First-principles data

Within HISS, substitutional B on a threefold-coordinated C site with three Si neighbors near the 4H-SiC/SiO2 interface (polar faces) (interface 2 (SiO2 on the carbon face, (000-1), of 4H-SiC), 1.0 Å into the 4H-SiC) (remark: one site in one model; not checked against measurements) is found to have a passivation reaction energy (negative if exothermic) exchanging atoms with α-rhombohedral B and graphite (Fermi level at mid-gap of 4H-SiC) of 1.02 eV.